Crystal & Symmetry & Case & Theory & Average DOS within approximately ±0.4 eV of the Fermi level [states/eV per atom] \\
\hline
Mg5Sc6Al & Cmmm & Sn substituting for Mg (next to 6 Mg and 8 Sc), 1 in 15 & r²SCAN & 0.837 \\
LaYNi4Ga2 & P-6m2 & neutral Ga interstitial, 32-atom cell & LDA & 0.681 \\